We ran DFT-PBEsol on Fe2Ni (space group Cmme) and found that its formation energy from the elements is 0.02 eV/atom.

We ran optB88-vdW on GaIn₃Se₄ (space group Pm, No. 6) and found that its formation energy from the elements is -0.57 eV/atom.

We ran DFT-PBE on a 2D slab of Ge₄S₃Se and found that its formation energy from the elements is -0.23 eV/atom.

We ran DFT (LDA) on IrO₈Ru₃ (space group Pmmm, No. 47) (remark: doubtful: it includes the strain energy of another functional's geometry) and found that its formation energy from the elements is -1.35 eV/atom.

We ran DFT-PBEsol on CeNa₂Se₄Y (space group C2/m, No. 12) and found that its formation energy from the elements is -1.63 eV/atom.

We ran r2SCAN+D3(BJ) on a 2D slab of NbS₃SeSn (space group Cm, No. 8) (layer count 1) and found that its formation energy from the elements is -0.73 eV/atom.

We ran MACE-MPA-0 (machine-learned potential) on ScBiO2Se (space group Cmcm) and found that its formation energy from the elements is -2.01 eV/atom.

When FeMnO₈Ta₂ (space group Cm, No. 8) is calculated with DFT-PBEsol, the formation energy from the elements is -2.36 eV/atom.